Ga$_{5}$Al$_{2}$N$_{7}$ (Imm2, #44), Imm2-type order, 48% pairs of dissimilar atoms / GGA-PBEsol / energy relative to the Imm2 order with 29% unlike pairs: -1.209 meV/atom